crystal	space group	system	theory	remark	result
tetragonal Hf<sub>2</sub>GaSb<sub>3</sub>	P-4m2, #115	r2SCAN lattice parameters and atomic positions	LAK + Boltzmann transport with a constant mean free path	not checked against measurements	transverse orbital magnetoresistance Δρ/ρ (averaged over three axes, with field times mean free path at 100 T nm) 1.0 %; transverse orbital magnetoresistance Δρ/ρ (averaged over three axes, with field times mean free path at 1000 T nm) 47 %; longitudinal orbital magnetoresistance Δρ/ρ (averaged over three axes, with field times mean free path at 100 T nm) 0.33 %; longitudinal orbital magnetoresistance Δρ/ρ (averaged over three axes, with field times mean free path at 1000 T nm) 13 %
Al on Mo's site in a stack of amorphous SiO2 between Mo(110) electrodes with 1.8 more O per nm²	-	in the electrode's outer plane at interface 1, at a site bonded to 6 Mo + 2 O, 8.9×10¹³ per cm²	DFT (r2SCAN)	one site in one model	length of the Al atom's shortest bond, to O 1.82 Å; Bader charge of the Al atom 1.43 e
bare RuAl(110)	-	N atom (bonded to 2 C and Si, and to Ru of the surface) of intact adsorbed SiH3(NMe2), coverage 1.00 per nm²	PBEsol ΔSCF on r²SCAN+rVV10 geometries	not checked against measurements; at best metastable, as a reacted form is lower	core-level N 1s binding-energy shift (relative to N bonded to 2 C and Si in gaseous SiH3(NMe2), after adding the adsorbate-free surface's work function) -0.05 eV
a 3-atom Mn cluster on monolayer WSe2	-	lowest flat-lying form	r²SCAN+rVV10	-	shortest Mn-Mn distance within the cluster 2.80 Å; shortest distance to a surface Se atom 2.67 Å; net Bader charge on the cluster 1.04 e; net Hirshfeld spin moment on the cluster 14.4 μB; adhesion energy against the free cluster frozen in this shape (positive if bound) 1.90 eV
hydroxylated m-ZrO<sub>2</sub>(-111) with 4.5 bridging OH/nm²	-	tricarbonyl(2,3-dimethylbutadiene)ruthenium adsorbed, lateral cell area: 1.33 nm²	r²SCAN+rVV10	-	change in the cell's dipole moment on adsorption (positive if its positive end points outward) -0.14 e Å; zero-point correction to the adsorption energy 0.01 eV; harmonic entropy of adsorption (250 °C, 1 bar) -192 J/(mol K)
adsorbed SiCl<sub>3</sub>CH<sub>3</sub> on the Ru/Si-terminated (110) surface of CsCl-type RuSi	-	-	detailed balance with unit sticking on optB88-vdW//rev-vdW-DF2	the same calculation in rev-vdW-DF2 missed its lab check on binding energies	log10 of the desorption rate constant in s⁻¹ (200 °C) 11.1; log10 of the desorption rate constant in s⁻¹ (300 °C) 11.9; log10 of the desorption rate constant in s⁻¹ (400 °C) 12.4
V_O in TiN(001)/a-HfO<sub>2</sub>/TiN(001) with 5.2×10¹⁴ cm⁻² extra O	-	2.1 Å from the outermost atomic plane of the electrode at interface 1, coordinated by 1 Hf and 1 Ti, 8.6×10¹³ cm⁻²	hybrid DFT (HSE06)	one site in one model; not checked against measurements	formation energy at the electrode's Fermi level (against O2 molecules) 3.33 eV; scavenging energy to move this site's O into the electrode (negative if favourable) (on an inner site of the electrode's N, which is pushed towards the interface or into it) 4.00 eV; energy to move this site's O to the nearer interface (negative if favourable) 1.78 eV
the gas-phase dissociation Si(CH2Ph)F3⁻ → Si(CH2Ph)F2 + F⁻	-	-	ωB97M-V//ωB97X-D3(BJ)	not checked against measurements; the ion is at best metastable	dissociation energy at 0 K 3.06 eV
a-InGaZnO<sub>4</sub>	-	O atom (bonded to 2 Ga and 2 Zn; 3.74 Å from the defect) at an O vacancy holding one H (charge +1; as H on metal; the missing O was bonded to 1 In, 1 Ga and 1 Zn; nearest metals Ga at 2.0 Å, In at 2.3 Å, Zn at 2.5 Å, Ga at 2.8 Å and Ga at 3.2 Å)	DFT (r2SCAN)	such values missed their lab check; a learned potential made the glass	quadrupole coupling C_Q of ¹⁷O -3.04 MHz; field-gradient asymmetry η 0.88
clean Si(001)-2×1, with one Sn atom in the nearest like top site that isn't bonded to the site	-	reaction SiH2Cl2(g) → SiHCl2* + H* (dissociative adsorption) at the two atoms of one dimer (bare Si and bare Si), 2.36 nm² cell	transition-state theory on HSE06-D3(BJ)//r²SCAN+rVV10	r2SCAN+rVV10 missed its lab check on barriers	log10 of the rate constant of crossing the barrier in s⁻¹ (from the adsorbed state, 800 °C) 10.5; log10 of the rate constant of crossing the barrier in s⁻¹ (from the adsorbed state, 1000 °C) 10.8
Ta on Ti's site in amorphous Ti47N33O20	-	mean over sites	DFT (r2SCAN)	not checked against measurements; a learned potential made the glass; sites were chosen for an easy hop of the host's atom	binding energy to a neighbouring Ti vacancy (positive if they attract) 0.14 eV; barrier to hop into a neighbouring Ti vacancy 1.19 eV; activation energy of the vacancy hop relative to Ti's own (barrier difference less binding) 0.13 eV
reaction Rh(acac)(cod)(g) + 53/2 O3(g) → Rh(s) + 13 CO2(g) + 7 H2(g) + 53/2 O2(g) + 5/2 H2O(g)	-	acac: acetylacetonate, cod: 1,5-cyclooctadiene	RPBE//rev-vdW-DF2	this method missed its lab check, putting depositions too far uphill	electronic reaction energy -91.20 eV; reaction free energy with each gas at 1 bar (200 °C) -106.41 eV; reaction free energy with each gas at 1 bar (300 °C) -109.40 eV; reaction free energy with each gas at 1 bar (400 °C) -112.34 eV
gaseous SiCl2(NHMe2)	-	name: dichloro(dimethylamine)silicon	ωB97X-D3(BJ)	-	Si-Cl distance (center to ligand) 2.143 Å; Si-N distance 2.019 Å; Cl-Si-Cl angle 98 degrees; Cl-Si-N angle 91 degrees
amorphous oxide with a metal composition of In:Ga:Zn = 2:1:1	-	O atom (bonded to 3 In; 3.02 Å from the defect) at an O vacancy (charge 0; the missing O was bonded to 1 In, 1 Ga and 1 Zn; nearest metals Ga at 1.4 Å, In at 1.8 Å, Zn at 2.0 Å, In at 3.6 Å and In at 3.8 Å)	LAK on r²SCAN geometries	such values missed their lab check; a learned potential made the glass	quadrupole coupling C_Q of ¹⁷O 4.57 MHz
bare Ru(0001)	-	band of the antisymmetric Ru-N stretch of NH bonded to N and two Ru (mixed with the skeletal bend at NH bonded to N and two Ru; one mode per cell) at the reacting site after the step N2H4 → NHNH2* + H* (N2H4 dissociates at a bond to H), 1.0 nm² cell	DFT (PBEsol)	the product may have lower forms	mean length of the stretching bonds 2.098 Å
Cu(C<sub>5</sub>H<sub>5</sub>N)(H<sub>2</sub>O)<sub>4</sub>²⁺ (aq)	-	square pyramidal, doublet, ligand bound by 1 ring N; ligand, in any protonation state: pyridine	ωB97M-V/SMD//B3LYP-D4 with no outer waters	-	Wiberg bond order from Cu to the ligand's ring N 0.28; lowest Wiberg bond order from Cu to water 0.07; highest Wiberg bond order from Cu to water 0.18